Simulation summary

Formula & System & Functional & Remark & Surface energy [J/m²] \\
\hline
L12 AgCu3 & (111) surface, 4.3 Å thin film & DFT (LDA) & doubtful: it includes the strain energy of another functional's geometry & 1.5 \\